r2SCAN run on GdRh2Si (gadolinium rhodium silicide) (space group No. 63) finished: ρ = 9.14 g/cc, ΔE vs. competing phases = -26 meV per atom, cohesive energy = 5.96 eV atom⁻¹, total DOS at the Fermi energy = 0.38 per eV per atom
r2SCAN+U run on Rb3Fe2O6 (space group P1) finished: ρ = 3.84 g/cc
r2SCAN+rVV10 run on CaC6 (space group R-3m) finished: ρ = 2.59 g/cc, cohesive energy = 7.00 eV atom⁻¹, total DOS at the Fermi energy = 0.199 per eV per atom
r2SCAN run on KFeP (space group P4/nmm) finished: ρ = 2.59 g/cc, cohesive energy = 3.42 eV atom⁻¹, total DOS at the Fermi energy = 0.549 per eV per atom
PBE run on CsBaLuTe3 (cesium barium lutetium telluride) (space group No. 63) finished: ρ = 4.51 g/cc, ΔE vs. competing phases = 112 meV per atom, cohesive energy = 3.71 eV atom⁻¹
r2SCAN+U+rVV10 run on AgFe2OCl5 (space group Cm) finished: ρ = 3.65 g/cc, ΔE vs. competing phases = 92 meV per atom
r2SCAN run on Cl2CoO2Sr2 (space group No. 139) finished: ρ = 4.50 g/cc, ΔE vs. competing phases = 0 meV per atom, cohesive energy = 4.82 eV atom⁻¹
r2SCAN run on intermetallic MgMn4Ni4Pt (space group No. 166) finished: ρ = 8.46 g/cc, ΔE vs. competing phases = 80 meV per atom, cohesive energy = 4.23 eV atom⁻¹, total DOS at the Fermi energy = 0.44 per eV per atom